{"formula": "gaseous ZnMe(SiMe3)", "case": "name: methyl(trimethylsilyl)zinc", "xc": "binary-encounter-Bethe (BEB) theory on G0W0 levels//ωB97X-D3(BJ)", "remark": "not checked against measurements", "total electron-impact ionization cross section at 70 eV [Å²]": 20.0, "total electron-impact ionization cross section at 100 eV [Å²]": 19.3, "total electron-impact ionization cross section at 200 eV [Å²]": 15.4, "total electron-impact ionization cross section at 500 eV [Å²]": 9.24, "total electron-impact ionization cross section at 1000 eV [Å²]": 5.71}
{"formula": "Al2SiO5 on (0001)-oriented GaN", "case": "N dangling bond (backed by three Ga) with S in place of the N (charge +1; spin moment 1 μB; 0.6 Å into the GaN from the interface at the N face (000-1) of GaN; nearest its centre are S at 0.0 Å, Ga at 2.2 Å and Ga at 2.3 Å) in a stack", "xc": "PBEsol on HSE06 geometries", "remark": "atoms' shifts narrowly missed their lab check; one small model of the interface; its carriers may lie in a trap of the stack's own", "change in Al 2p binding energy on introducing the defect (initial-state model, single atom, higher in value of 2 kinds of site 3.4 Å from the defect centre) [eV]": 0.43, "defect-induced N 1s core-level binding-energy shift without final-state effects, for an individual atom 3.5 Å from the defect centre [eV]": 0.36}
{"formula": "MgO", "sg": "Fm-3m", "case": "Pd on Mg's site, charge -1, spin 1/2, about D4h symmetry, nucleus: Pd with 6 O at 2.24 to 2.38 Å, part of the defect and with the most spin", "xc": "HSE06", "remark": "transition-metal guests' couplings missed their lab check; the orbital term is left out, and may be large", "¹⁰⁵Pd isotropic hyperfine parameter a [MHz]": 121, "axial term (A∥ − a)/2 of the hyperfine interaction with the palladium-105 nucleus [MHz]": 45.5}
{"formula": "bare wurtzite ZnO(10-10)", "case": "ligand transfer O* + BF3 → O-BF2* + F*, which hands F to a top Zn atom (originally bonded to 3 O), 1.34 nm² cell", "xc": "rev-vdW-DF2//r2SCAN+rVV10", "remark": "not checked against measurements; a higher saddle may lie on the way", "Ea from the adsorbed state [eV]": 0.46}
{"formula": "surface dissociation step SiF2CH3* + * → SiFCH3* + F* on Co/Si-terminated CoSi2(110)", "xc": "r2SCAN+rVV10//rev-vdW-DF2", "remark": "not checked against measurements", "ΔrE for separately adsorbed species [eV]": 0.24}
{"formula": "interstitial O near the Si2N2O/Si(001) interface", "case": "1.8 Å into the Si from interface 2, bonded to 2 Si at charge 0, bonded to 2 Si at charge -2", "xc": "TASK", "remark": "one site in one model; shallow levels aren't counted", "stable charge state throughout the Si band gap [e]": 0.00}
{"formula": "the reaction N2H4* → 2 NH2* on Ru(10-15) precovered with 2.4 Me-amd per nm²", "case": "1.69 nm² cell, Me-amd: N,N'-dimethylacetamidinate", "xc": "r2SCAN+rVV10//rev-vdW-DF2", "remark": "the same calculation in rev-vdW-DF2 missed its lab check on clean surfaces' barriers", "activation energy (Ea) relative to the adsorbed reactant state [eV]": 0.43, "Ea,rev (from separately adsorbed products) [eV]": 2.65}
{"formula": "a-InGaZnO (In:Ga:Zn = 3:1:2)", "case": "Zn atom (neighbours O at 2.01, 2.08, 2.11, 2.13, 2.18 and 2.43 Å; nearest metal Ga at 2.77 Å; 3.75 Å from the defect) at an O vacancy (charge +2; the missing O was bonded to 3 In; nearest metals In at 2.5 Å, In at 2.6 Å, In at 3.0 Å, Zn at 3.2 Å and Zn at 3.4 Å)", "xc": "r2SCAN", "remark": "such values missed their lab check; a learned potential made the glass", "⁶⁷Zn quadrupole coupling constant (C_Q) [MHz]": 14.4, "electric field gradient asymmetry parameter": 0.63}